First-principles data

transition-state theory with Eckart tunneling on ωB97M-V//ωB97X-D3(BJ) predicts that the gas-phase ligand exchange Ru(CH2CHCH2)2(cod) + SiH2Cl2 → Ru(CH2CHCH2)(cod)Cl + SiH2ClCH2CHCH2 (cod: 1,5-cyclooctadiene) (remark: not checked against measurements; part of the path wasn't followed, so the barrier may be higher) has a log10 of the rate constant in cm³ molecule⁻¹ s⁻¹ (100 °C, high-pressure limit) of -34.6, a log10 of the rate constant in cm³ molecule⁻¹ s⁻¹ (200 °C, high-pressure limit) of -30.5, a log10 of the rate constant in cm³ molecule⁻¹ s⁻¹ (300 °C, high-pressure limit) of -27.8 and a log10 of the rate constant in cm³ molecule⁻¹ s⁻¹ (400 °C, high-pressure limit) of -25.8.
HSE06 on r2SCAN geometries predicts that an In atom (neighbours O at 2.07, 2.12, 2.13, 2.15 and 2.19 Å; nearest metal Ga at 3.05 Å; 4.55 Å from the defect) at an O vacancy (charge +1; the missing O was bonded to 3 Ga; nearest metals Ga at 1.9 Å, Ga at 2.0 Å, Ga at 2.4 Å, Ga at 2.9 Å and In at 3.7 Å) in non-crystalline In-Ga oxide of metal composition In:Ga = 1:5 (remark: not checked against measurements; a learned potential made the glass; this method's Ga and In couplings were 30 to 70% too small in two measured radicals; the isotropic part lacks core polarization; this form is never the stable one in HSE06) has an isotropic ¹¹⁵In hyperfine coupling of 48.0 MHz, a principal ¹¹⁵In hyperfine value (smallest in size) of 46.3 MHz, a principal ¹¹⁵In hyperfine value (middle in size) of 46.4 MHz and a principal ¹¹⁵In hyperfine value (largest in size) of 51.3 MHz.
r2SCAN on r2SCAN+rVV10 geometries gives a C atom (in C5H7CuO2; bonded to 3 H and C; one of 2 alike) of the adsorbed product of the step O-H* + Cu(acac)2 → O-Cu(acac)* + Hacac on silanol-terminated SiO2 (α-cristobalite, (101) face) with 4.9 single ≡Si–OH sites per nm² (coverage 0.61 per nm²) (remark: the product may have lower forms) a Bader charge of C (ground state) of 0.02 e, a Bader charge of C (with the core hole, counting its charge) of -1.13 e, an adsorbate's gain of Bader electrons with the core hole (which overstates the charge transfer) of 0.12 and a range of the initial-state C 1s shifts over the like atoms (highest less lowest) of 0.15 eV.
DFT-HSE06 predicts that interstitial F in amorphous In-Zn oxide (In:Zn = 1:1) (mean over 4 sites with 1 In + 2 Zn around the defect's anion) (remark: a learned potential made the glass; not checked against measurements; a lower hop is often missed; one hop doesn't show how mobile it is) has a lowest single-hop barrier (charge -1, F moves to another place) of 0.97 eV.